crystal, symmetry, system, functional, remark, result
molybdenum disilicide, "P6_222, No. 180", "C40-type structure, fully relaxed shear deformation in the (11-21)[1-100] system", DFT-PBEsol, "not checked against measurements; treated as a metal, though r2SCAN gives it a small gap", engineering shear strain at the peak stress 21 %
aluminum nitride, "P6_3mc, No. 186", "ordered alloy with B substituting for 1 of 8 Al atoms, wurtzite, charge-neutral Al7BN8 supercell, space group P3m1, (10-10)[-12-10] shear, other stress components relaxed", RPBE, not checked against measurements; the structure may change to another form before the highest stress; earlier instabilities weren't tested, engineering shear strain at the peak stress 21.8 %; change in the ideal shear strength from the pure host's -18.4 %
trinickel aluminide, "Pm-3m, No. 221", "L1₂, (111) plane, [1-10] shear direction, other stresses zero", DFT (r2SCAN), not checked against measurements, engineering shear strain at the peak stress 14 %
gallium antimonide, "F-43m, No. 216", "sheared along [001] on (110), cell otherwise free to relax", DFT-PBEsol, not checked against measurements, engineering shear strain at the peak stress 26.8 %